Computed values

Fe5Sn (C2/m), spins ferromagnetic | HSE06 | net moment 2.30 μB/atom
ordered Hf<sub>2.5</sub>Zr<sub>0.5</sub>CP (Amm2, No. 38), (100) in-plane biaxial strain of -1.5% | vdW-DF-C09 | density of states within about 0.2 eV of the Fermi level 0.323 states/eV per atom
Cd2Hf7O16 (R-3) | PBEsol (remark: doubtful) | hole mass (harmonic mean over directions) 6.521 m_e
Pt-Ni-Cu-Al compound Pt<sub>2</sub>NiCuAl<sub>6</sub> (P3m1, No. 156) | vdW-DF2 | density of states within about 0.2 eV of the Fermi level 0.195 states/eV per atom
C<sub>6</sub>Br<sub>6</sub> (P2<sub>1</sub>/c, No. 14) | r2SCANh | calculated band gap 3.53 eV
ordered Hg<sub>0.6</sub>Zn<sub>0.4</sub>S<sub>0.2</sub>Te<sub>0.8</sub> (R3m, No. 160) | PET-OMAD-S (machine-learned potential) | bulk modulus 45 GPa
Sr-Cd compound Sr<sub>5</sub>Cd (P4/mmm, No. 123) | PBEsol | elastic constant C33 17.46 GPa | elastic constant C44 12.13 GPa | Poisson's ratio (Hill average) 0.276 | longitudinal speed of sound in a polycrystal 2.780 km/s | transverse speed of sound in a polycrystal 1.547 km/s | elastic Debye temperature 144.3 K
tin molybdenum selenide (SnMo<sub>2</sub>Se<sub>8</sub>) (P-3m1, No. 164) | r2SCAN+D3(BJ) | density 5.042 g/cm³ | mean distance to the nearest neighbour 2.363 Å | lattice constant a 7.992 Å | lattice constant c 5.612 Å | mean distance from the Sn site to its 6 nearest neighbours 2.909 Å